First-principles data

Crystal	Symmetry	Method	Remark	Highest optical phonon frequency at Γ [1/cm]
tetragonal Pt1 Ti2	I4/mmm, no. 139	BEEF-vdW	without LO-TO splitting	316